Q: What does EAM (force field) give for Ni2Al in P-3m1 (+4.5% uniaxial strain along [11-20])?
A: The mean atomic volume is 11.1 Å3/atom.

Q: What does PBEsol give for PtIr3GeSi3 in Pm (+1.6% uniaxial strain along [010])?
A: The mean atomic volume is 14.7 Å3/atom.

Q: What does PET-OMAD-S (machine-learned potential) give for LaCuOTe in P4/nmm?
A: The mean atomic volume is 19.6 Å3/atom.

Task: estimate the PBE result for cubic RuNi2Ga in Fm-3m.
Answer: heat of formation 0.00 eV per atom

Q: What does rev-vdW-DF2 give for trigonal NiCo2Si6 in P-3m1?
A: The mean atomic volume is 12.8 Å3/atom.

Q: What does PBEsol give for a 2D form of cupric oxide (remark: without LO-TO splitting)?
A: The highest optical phonon frequency at Γ is 608 1/cm.

Task: estimate the PET-OMat-S (machine-learned potential) result for monoclinic TaSi4C5 in Cm.
Answer: G_H 115.4 GPa, E_Hill 290.2 GPa, VRH Poisson's ratio 0.258, longitudinal wave velocity of the polycrystalline aggregate 8.228 km s⁻¹, aggregate shear-wave velocity V_S 4.701 km s⁻¹ and θ_D from elastic constants 694.3 K

Q: What does MACE-MPA-0 (machine-learned potential) give for Ge3Si3N8 in Pm (+1% uniaxial strain along [001])?
A: The E(ε) − E(0) is 0.884 meV atom⁻¹ and the σ_uniaxial (tensile > 0) is 2.443 GPa.

Task: estimate the vdW-DF result for hexagonal RhCo in P-6m2 (+2.4% biaxial strain in (10-10), no Poisson relaxation).
Answer: magnetic moment per atom 1.31 Bohr magnetons per atom

Q: What does PBEsol give for orthorhombic MgHf2Ti in Pmm2?
A: The heat of formation is 0.15 eV per atom.

Task: estimate the PBEsol result for BAlN2 in P-4m2 (-0.5% biaxial strain in the (001) plane) (remark: doubtful).
Answer: directionally averaged hole effective mass (harmonic mean) 0.713 m₀

Q: What does PBEsol give for trigonal MgCdSSe in P3m1 (uniaxial strain ∥ [11-20]: +3.6%)?
A: The average Poisson strain is -1.375 %.